DFT results

- Cu2Ni [P-3m1, trigonal]: MS-B86bl mean density of states in a window of roughly ±0.2 eV centred on E_F 0.587 states/eV per atom, Fermi-surface average of v_F 4.858 10⁵ m/s
- CoGaMo4S8 [F-43m, cubic]: PBEsol volume 17 Å³/atom
- InO8V2Y [I-4m2, tetragonal], (100) surface, 3.5 Å slab: PBEsol surface energy σ 0.6 J m⁻²
- BeLi2SiTe4 [I-4, tetragonal], Zn substitutional on Li (site 1 of 2), 1 in every 8 substituted: r2SCAN lattice constant a 6.229 Å, lattice parameter c 11.30 Å, average bond length at the dopant site (4 nearest neighbors) 2.694 Å, relative change in volume per atom -0.492 %
- CeN2Sr [R-3m, rhombohedral], (11-20) surface, 10.8 Å slab: PBEsol valence band maximum below the vacuum level 2.4 eV
- Ga2Ni5Si [I4/mmm, tetragonal]: HSE06 (remark: doubtful: it includes the strain energy of another functional's geometry) formation energy from the elements -0.4 eV/atom
- rock-salt ScSe [Fm-3m], Rh substituting for Sc, 1 in 16: LDA mean density of states in a window of roughly ±0.4 eV centred on E_F 0.608 states/eV per atom
- Cd5HgS3Te2Se [Cm]: r2SCAN calculated bandgap 0.7 eV
- AsCdCs [P4/nmm, tetragonal], (100) surface, 9.2 Å slab: HISS calculated minimum direct energy gap 1.123 eV
- Ta3WC4 [C2/m]: HSE06 volume 11 Å³/atom
- BaCaCdSb2 [Cmc21, orthorhombic], (100) surface, 4.7 Å slab: HSE06 EA 2.9 eV
- CaMgSi2P4 [I-4], (100) surface, 15.8 Å film: PET-OMat-S (machine-learned potential) surface energy σ 0.7 J m⁻²
- Ti2Al [I4/mmm], Pb substituting for Al, 1 in 9: PBEsol mean density of states in a window of roughly ±0.4 eV centred on E_F 0.991 states/eV per atom
- AsBaLi [P-6m2, hexagonal], Y substitutional on Ba, 1 in every 8 substituted: r2SCAN+D3(BJ) M_tot per cell 1 μB, largest single-site spin moment (m_max) 0.082 μB
- EuNbO4 [C2/c], Hf substituting for Eu, 1 in 4: PBEsol lattice constant a 7.584 Å, b-axis lattice constant 10.95 Å, lattice parameter c 5.297 Å, average bond length at the dopant site (8 nearest neighbors) 2.211 Å, relative change in volume per atom -2.225 %
- Sn3GeS3Se5 [P3m1], neutral Se vacancy (site 2 of 5), 48-atom cell, from the pure elements: rVV10 defect formation enthalpy ΔH_f 0.9 eV
- MoS3Se5W3 [Pm, monoclinic]: HSE06 calculated largest energy gap near the Fermi level 1.429 eV, calculated energy gap between occupied and unoccupied states 1.429 eV
- Co6Si6Zr [P6/mmm, hexagonal], (10-11) surface, 3.7 Å slab: PBEsol surface energy σ 2.4 J m⁻²
- Zr2TaSiC4 [P3m1]: PET-MAD-S 1.6 (machine-learned potential) elastic stiffness coefficient c44 57.07 GPa, Poisson's ratio (Voigt–Reuss–Hill average) 0.310, isotropic aggregate V_P 6.507 km s⁻¹, transverse wave speed c_T in a polycrystalline solid 3.411 km s⁻¹, Debye temperature from elastic wave velocities 468.0 K
- Ni3Sb2Sn2 [Cm, monoclinic]: MACE-MPA-0 (machine-learned potential) formation energy from the elements -0.2 eV/atom
- Cu2ZnGeTe4 [I-42m], Mn substituting for Ge, 1 in 4: PBEsol (remark: doubtful: it includes the strain energy of another functional's geometry) ΔE_sub 0.2 eV
- Hf3S10TaV [P3m1, trigonal], neutral vanadium-on-Hf antisite (site 1 of 3), 45-atom supercell, referenced to the pure elements: rVV10 defect formation enthalpy ΔH_f 2.5 eV
- Ta4AlSi [I422], (100) surface, 9.3 Å film: LDA mean density of states in a window of roughly ±0.2 eV centred on E_F 0.835 states/eV per atom
- half-Heusler TiRhSb [F-43m]: r2SCAN calculated minimum direct energy gap 1.834 eV